Computed values

When a surface Mo atom (bonded to O and 10 Mo, and to O of the adsorbate; 1.1 Å below the adsorbate-free surface's top heavy atom) beside intact adsorbed EtOH on (110) surface of molybdenum with a 2×1 superstructure of oxygen in threefold hollows at half-monolayer coverage (θ = 0.89 nm⁻²) is calculated with r²SCAN+rVV10, the bond length Mo-O is 2.05 Å, the shortest bond length Mo-Mo is 2.60 Å, the longest bond length Mo-Mo is 3.18 Å and the bond length Mo-O (to the adsorbate) is 2.37 Å.